Simulation summary

* SiHF3* → SiHF2* + F* on the Ni/Si-terminated NiSi(010) surface (lattice parameters b < a < c): r2SCAN+rVV10//rev-vdW-DF2 (remark: the same calculation in rev-vdW-DF2 missed its lab check; the saddle has no imaginary mode on a rigid slab) energy barrier for the surface reaction from the adsorbed initial state 0.19 eV, transition-state energy referenced to the vapor-phase reactant -0.40 eV
* gaseous C2F3Br, name: bromotrifluoroethylene: ωB97M-V without VV10//ωB97X-D3(BJ) electric dipole moment 0.65 D, rotationally averaged electronic polarisability in the static limit 7.33 Å^3
* Sc-doped In2O3 (Ia-3, 9.5×10²⁰ cm⁻³, 3.12% of In sites substituted), dopants: neutral and periodic, site neighbors: 6 O, lattice: undoped r2SCAN, site symmetry: 2, SOC: off: HSE06 on r2SCAN geometries (remark: not checked against measurements; another form is close in energy, and other methods may prefer it) shift of the valence band maximum on doping, referenced to the host atomic cores -0.001 eV, VBM spectral weight 96 %, Sc contribution to the valence band maximum 0.1 %, shift of the conduction band minimum on doping, referenced to the host atomic cores 0.091 eV, spectral weight PKm(k) of the conduction band edge state 98 %, projection of the CBM state onto Sc 0.6 %
* Mo on Pd's site in amorphous Pd80Si20, mean over sites: r²SCAN (remark: not checked against measurements; a learned potential made the glass; only 1 site gave a value; sites were chosen for an easy hop of the host's atom) impurity–vacancy binding energy with a neighboring V_Pd (positive values mean attraction) -0.21 eV